First-principles data

According to DFT-PBE, Hf₂ZrTi₂N₅ in Imm2 (biaxially strained by -0.8% in the (100) plane) has a V/N of 10.9 A^3/atom.
At the PET-OMat-S (machine-learned potential) level, cubic Laves phase yttrium dialuminide shows a polycrystalline longitudinal sound velocity of 6.362 km/s, an aggregate shear-wave velocity V_S of 3.980 km/s and a Debye temperature Θ_D from the average sound velocity of 478.0 K. In the lab, it shows a Debye temperature of 473 K (MgCu2 type, calorimetric, specific heat).
At the DFT-PBEsol level, SiSnGe₂O₈ in Cmmm shows an aggregate shear-wave velocity V_S of 4.655 km/s and a Debye temperature Θ_D from the average sound velocity of 723.0 K.
At the PET-OMat-S (machine-learned potential) level, In₂PAs in Pm (remark: without LO-TO splitting) shows a highest optical phonon frequency at Γ of 303 1/cm.
At the DFT-PBE level, Be₄Se₃S in P4̄3m (biaxially strained by -1% in the (111) plane) shows an elastic strain energy of 2.064 meV/atom and an average in-plane stress (σ_xx + σ_yy)/2 (tensile > 0) of -1.979 GPa.
According to GFN1-xTB (tight binding), WNb₃S₇Se in P3m1 (remark: without LO-TO splitting) has a highest optical phonon frequency at Γ of 433 1/cm.
At the HSE06@PBE level, high-temperature tetragonal niobium oxyphosphate (biaxially strained by -1% in the (001) plane) shows a calculated direct band gap of 5.734 eV.
According to GW (G0W0@PBE), HfGeO₄ (hafnium germanate) in P4̄m2 has a calculated direct band gap of 2.462 eV.
At the DFT-PBEsol level, cubic Laves phase ZrMo₂ (under uniaxial strain of +0.8% in the [110] direction) shows a DOS near E_F (about ±0.2 eV) of 0.546 states/eV per atom, an elastic strain energy of 0.598 meV/atom and a longitudinal stress in uniaxial tension (+) or compression (−) of 1.393 GPa.
At the AM05 level, LiCo₇O₈ in R3̄m shows a maximum spin magnetic moment on a single atom of 2.470 μB.
According to mBJ, Pb2SnTiO6 in P4/mmm has a calculated bandgap of 2.44 eV.
According to HSE03, a two-dimensional crystal of MoSSe has a calculated bandgap of 1.95 eV.